AuGeSb (F-43m) (uniaxially strained by +3% along [110]) was studied in LDA, where its density of states within about 0.2 eV of the Fermi energy equals 0.294 states/eV per atom and its mean Fermi speed equals 7.611 10⁵ m/s.
Within HSE06, gallium niobate (P1) (65% unlike-species pairs, P1 ordering) (remark: doubtful: it includes the strain energy of another functional's geometry) is found to have an energy relative to the ordered C2/m structure of 57.00 meV atom⁻¹.
HfV3CN2 (Imm2) was studied in r2SCAN, where its formation energy equals -1.03 eV atom⁻¹.
Within HSE06, Mg$_2$HgS$_2$Te (Cmc2$_1$) is found to have a volumetric mass density of 4.579 g/cm3, an average nearest-neighbour interatomic distance of 2.536 Å, an a of 12.76 Å, a b lattice parameter of 7.283 Å, a unit-cell edge length c of 6.884 Å and an average Hg-site bond length (4 nearest neighbors) of 2.711 Å.